First-principles data

formula  symmetry  system  method  remark  result  measured
SiC: 4H-SiC with 1 O added, and 2 C and 1 Si removed, in charge state +2, structure fff254  -  -  r2SCAN meta-GGA  -  energy relative to the initial configuration -2.83 eV  -
CoAl3O6  R3  -  r2SCAN+U  -  cell volume per atom 8.5 Å3/atom  -
C: diamond with 1 S, 2 Si and 1 H added, and 3 C removed, in charge state −1, structure 7b1e15  -  -  Ours   (PBEsol)  -  energy relative to the initial configuration -7.52 eV  -
LiPtAl₂  Fm3̄m, cubic  -  r2SCAN+rVV10  -  total magnetic moment per atom 0.00 μB/atom  -
LiBa₂I₅  I4/mcm, tetragonal  (001) facet  r2SCAN+rVV10  -  surface formation energy 0.21 J/m^2  -
−1.5%-strained H₃C–Si(O)(O)–Si–H dimer configuration  -  -  DFT (PBE)  -  strain and steric energy penalty 0.93 eV per dimer; E_ion 3.92 eV  -
Ra₃Ir₄Sn₄  I4̄3m, cubic  -  r2SCAN+rVV10  -  total magnetic moment per atom 0.00 μB/atom  -
As in Al9Ga27N36  -  -  HSE06 configuration-coordinate curves (equal parabolas), with PBE+U band edges corrected to HSE06  -  hole capture barrier ΔEb 0.106 eV  -
PbBr₃  P2₁/c, monoclinic  -  r2SCAN+rVV10  -  total magnetic moment per atom 0.00 μB/atom  -
Ir₃Zn  P6̄m2, hexagonal  -  r2SCAN meta-GGA  -  formation enthalpy -0.04 eV atom⁻¹  -
indium oxide fluoride (InOF)  Fddd, orthorhombic  -  DFT (PBEsol)  -  mass density 6.25 g/cm^3  density 6.6 g/cm³
LuTa₇Rh₂  P4/mmm, tetragonal  (001) facet  r2SCAN meta-GGA  -  work function Φ 2.46 eV  -
K2NiF4-type rubidium tetrafluorozincate  -  -  HSE06 hybrid DFT  -  theoretical band-gap energy 6.80 eV  -
KMo₂P₂  I4/mmm, tetragonal  (001) facet, alternative termination  DFT (PBE)  -  surface formation energy 0.70 J/m^2  -
InGeSbO₆  P312, trigonal  -  r2SCAN+rVV10  -  total magnetic moment per atom 0.00 μB/atom  -
Th₂VN₃  Immm, orthorhombic  -  r2SCAN meta-GGA  -  mass density 10.41 g/cm^3; cohesive energy per atom 6.84 eV atom⁻¹; total density of states (TDOS) at EF 0.19 per eV per atom  -
GaAs:Be (45% AlAs, [Be] = 10^19.5 cm⁻³, growth temperature 900 °C, anion share 0.65)  -  -  Ours   (r2SCAN)  in holes, at the solubility limit  log10 doping limit (cm⁻³) 20.45  -
LaTa₃B₂  P6/mmm, hexagonal  (202̄1) facet  r2SCAN+rVV10  -  surface formation energy 2.43 J/m^2  -
ReRh2Pt  P4mm  (001) surface  RPBE  -  RPBE adsorption energy of N -0.85 eV; RPBE adsorption energy of O 0.00 eV; difference in energy of adsorption (N minus O) at the GGA-RPBE level -0.85 eV  -
ilmenite-type CuVO3  R-3  -  r2SCAN meta-GGA  -  electronic dielectric permittivity εel (r2SCAN meta-GGA) 18.14  -
LaCuC  P42/mmc  -  r2SCAN meta-GGA  -  mass density 6.56 g/cm^3; ΔE vs. competing phases 137 meV atom⁻¹; cohesive energy per atom 5.27 eV atom⁻¹; total density of states (TDOS) at EF 0.34 per eV per atom  -
1H-CaAlSi  -  -  r2SCAN meta-GGA  -  formation enthalpy -0.44 eV atom⁻¹  -
lanthanum diantimonide (LaSb₂)  I4/mmm, tetragonal  (101) facet  r2SCAN+rVV10  -  work function Φ 4.22 eV  -
Th2TlC2Te2  C2/m  -  r2SCAN+rVV10  -  formation enthalpy -0.83 eV atom⁻¹  -
vacancy-ordered double perovskite potassium hexachloropalladate  -  -  HSE06+D3  -  formation enthalpy -1.37 eV atom⁻¹  formation enthalpy -1187 kJ/mol, or -1.367 eV/atom (single crystal, 298 K)
Sr4MgRe2O12  R-3  -  r2SCAN with spin-orbit coupling  -  r2SCAN+SOC band gap 2.42 eV  -
Rb3TlAs2  Ibam  (100) surface  r2SCAN+rVV10  -  surface formation energy 0.23 J/m^2  -
Ir₅Ga₄Bi  P4/mmm, tetragonal  (001) facet, alternative termination  r2SCAN meta-GGA  -  surface formation energy 0.93 J/m^2  -
LiBi₃O₆  R3, rhombohedral  -  r2SCAN+rVV10  -  formation enthalpy -1.34 eV atom⁻¹  -
Nd₆Cu₁₆Al₇  Fm3̄m, cubic  compare: mixture  LDA against the same mixture  -  LDA energy relative to the mixture of competing phases 33 meV atom⁻¹  -
MoS₂–WS₂ alloy (25% WS₂) doped with Nb to 10^18.5 cm⁻³, grown at 800 °C, anion share 0 and a hydrogen partial pressure of 10^−4 bar, with a post-growth anneal at 675 °C  -  -  VASP (PBEsol with hybrid band edges)  hydrogen from H2 or its compound with the anion, whichever gives it the lower chemical potential; in holes, at the solubility limit  log10 doping limit (cm⁻³) 18.41  -
EuAl₂Ge₂  P3̄m1, trigonal  face: (0 0 1)  r2SCAN, with faces that a learned potential relaxed and DFT didn't  -  E_form of a 5 nm particle from MLFF-relaxed slabs not re-relaxed in DFT -0.365 eV atom⁻¹  -